Calculated properties

4H-SiC (P63mc), As on Si's site next to Mg on Si's site, 4H polytype, charge -1, C1 symmetry / HSE06 at r2SCAN's lattice (remark: the structure may be metastable in r2SCAN) / ⟨d(Mg–C)⟩ over 4 C neighbors of the defect Mg: 2.082 Å